Calculated properties

compound, system, functional, remark, result
gas-phase dissociation Si(SiMe3)Cl3 → SiCl3 + SiMe3, -, ωB97M-V//ωB97X-D3(BJ), not checked against measurements, bond dissociation energy at 0 K 3.66 eV
CH₃CH₂C_ads → CH₃CHC_ads + H_ads on aluminum-terminated Al₃Ti(110), -, harmonic transition-state theory on RPBE//rev-vdW-DF2, -, "log10 of the forward rate constant in s⁻¹ (200 °C) 5.3; log10 of the forward rate constant in s⁻¹ (300 °C) 6.6; log10 of the forward rate constant in s⁻¹ (400 °C) 7.5; log10 of the backward rate constant in s⁻¹ (300 °C, per site at unit coverages) 10.1"
"native oxide of molybdenum, modeled as amorphous MoO₃ with 4.1 OH per nm²", "reaction AcOH → OAc* + H* (by O-H scission; AcOH = acetic acid), supercell area of 1.46 nm²", r2SCAN+rVV10, not checked against measurements; one patch of a glass that a learned potential made, reaction energy (from the separated reactants to the adsorbed products) -0.59 eV
gas-phase ion-pair formation e⁻ + Zr(CF3)(OMe)3 → Zr(CF3)(OMe)2⁺ (rearranged) + OCH3⁻ + e⁻, -, r2SCAN-D4//ωB97X-D3(BJ), not checked against measurements, thermochemical threshold energy at 0 K 8.52 eV